First-principles data

crystal	symmetry	system	method	remark	result
amorphous mixed oxide of indium, gallium and zinc in the atomic proportions 5:1:3	-	In atom (with a share of the trapped electrons; neighbours O at 2.10, 2.17, 2.21 and 2.33 Å; nearest metal In at 2.90 Å; 1.83 Å from the defect) at an O vacancy with one H 2.5 Å away (charge -1; as H on metal; the missing O was bonded to 3 In and 1 Zn; the metals nearest to the vacant site are In at 1.6 Å, In at 1.8 Å, Zn at 2.7 Å, In at 2.7 Å and In at 3.3 Å)	r2SCAN	not checked against measurements; a learned potential made the glass; metals trap two of the electrons, and in HSE06 such forms are almost never as stable as charge +1; without the cell's charged background, about 0.2 eV higher per unit of positive charge; with the core hole its sign may differ	initial-state In 1s core-level binding energy shift relative to the In average in the defect-free film 0.24 eV; initial-state indium 1s core-electron binding energy minus that of the same atom without the defect 0.13 eV
monoclinic hafnium(IV) oxide	-	Lu–Y defect pair (Lu_Hf–Y_Hf), charge -1, spin 1/2, about C1 symmetry, nucleus: Lu with 7 O at 2.16 to 2.29 Å, part of the defect, 2.24 Å from the atom with the most spin	r2SCAN on HSE06 geometries	this charge is never the stable one; the isotropic part lacks core polarization	isotropic hyperfine constant a_iso of lutetium-175 -20.8 MHz; anisotropic ¹⁷⁵Lu hyperfine constant b (A∥ = a + 2b) 2.89 MHz
clean Ni(111)	-	ordered monolayer of the alcohol C4H10O (R-OH → RO* + ½ H2, R = butyl), surface density 3.85 molecules per nm², 1 in each cell	rev-vdW-DF2	-	N_gauche in the tails 0 per cell; mean molecule–substrate bond count 3 per molecule; average adsorbate–substrate bond length d(O–Ni) 1.96 Å
iron platinum (FePt)	P4/mmm, tetragonal	(001) slab, L1₀, 18.6 Å slab, relaxed 1×1 cell, cleaved between planes 1.86 Å apart into Fe- and Pt-terminated faces, on the Pt-terminated face, Fe atom 1.75 Å below the top atom	PBEsol	-	z − z_bulk (z along the outward surface normal) 0.01 Å; lateral displacement relative to the bulk-terminated position 0.00 Å; Bader charge 0.70 e; shortest iron-platinum distance 2.584 Å; site-resolved magnetic moment 2.91 μ_B
RuAl(110)/FE-Hf₀.₅Zr₀.₅O₂(001) (Pca2_1)/RuAl(110) junction at zero bias (short circuit)	-	8 cation planes thick, ordered alloy, CsCl-type RuAl strained to fit the film, abrupt single-domain model, polarization counted from cubic fluorite, with 1 O added for each outermost cation at its top interface, polarized toward the top interface	LDA on r2SCAN+rVV10 geometries	not checked against measurements; includes any change in the interface's reconstruction	uncorrected change in energy on oxygen uptake by the stoichiometric interface, with O₂ at 0 K as reference -4.07 eV per O added
the aqueous oxidation of the Si-Si bond of SiH2-Si on an edge of a ten-atom cage cut from silicon and capped with H, as on a (100) face (a cluster model of silicon) by ClO⁻	-	3 further explicit waters, etchant at 1 mol/L, multistep oxidation	LC-ωPBE-D3(BJ)/SMD//B3LYP-D4	this method missed its lab check	free energy of the pre-reaction complex with respect to the isolated reactants at 25 °C 40.3 kJ mol⁻¹; free energy of the Si–O bond-forming transition state TS1 relative to the isolated reactants at 25 °C 53.8 kJ mol⁻¹; ΔGIM relative to the sum of the isolated reactants (adduct intermediate, T = 25 °C) 50.5 kJ mol⁻¹; Gibbs energy of the second transition state relative to the separated reactants (Si-O forms, Si-Si breaks and O-Cl breaks, 25 °C) 89.6 kJ/mol; ΔG(separated reactants → product complex) at 25 °C -402.1 kJ mol⁻¹
AlMo₃	Pm3̄n, cubic	Ag diffusion via vacancies, substitutional on the Mo site, paired with V_Mo	RPBE on r2SCAN geometries	not checked against measurements	solute–vacancy binding energy (positive = attractive) 1.32 eV
wurtzite aluminium nitride	-	C–Mg defect pair (C_N–Mg_Al), charge 0, spin 1, about Cs symmetry, nucleus: Mg with 3 N at 1.99 Å and 1 C at 2.24 Å, part of the defect, 2.24 Å from the atom with the most spin	PBEsol on HSE06 geometries	the ground state is unsure	²⁵Mg nuclear quadrupole coupling constant 17.8 MHz; net spin within the atom's Voronoi cell 0.061 electrons
Ge atom inserted into amorphous MoN	-	initially placed in the largest voids and relaxed, averaged over sites	PBEsol on r2SCAN geometries	the same calculation in r2SCAN missed its lab check; a learned potential made the glass; single hops understate the barrier to diffusion	lowest single-hop migration barrier 1.50 eV
monoclinic zirconium(IV) oxide	P2₁/c, monoclinic	F–F defect pair (F_O–Fᵢ), charge +1, spin 1/2, on the O site with 3 Zr at a mean 2.09 Å, about C1 symmetry, nucleus: Zr with 7 O at 2.06 to 2.27 Å, 2.16 Å from the atom with the most spin	DD-PBE0 on HSE06 geometries	the isotropic part is numerically unsure by about 3 MHz; the isotropic part lacks core polarization	⁹¹Zr isotropic hyperfine coupling constant 9.26 MHz
C	Fd-3m	In on C's site, net spin 1 μB at charge 0 and 0 μB at charge -1	DD-r2SCAN	such values missed their lab check	emission FWHM at 0 K for electron capture in charge state 0 0.30 eV; FWHM at 0 K of the luminescence from hole capture by a centre of charge -1 0.28 eV
transfer of the Cp ring from adsorbed Al(N(CH₃)₂)2(Cp) to the Al-terminated Ni₂Al₃(101̄1) surface, leaving Al(N(CH₃)₂)2*	-	-	r2SCAN+rVV10//rev-vdW-DF2	this method puts whole depositions too far uphill; an adsorbate's ring lies on the surface, and has nearly left its metal	energy of reaction with all species adsorbed separately -0.33 eV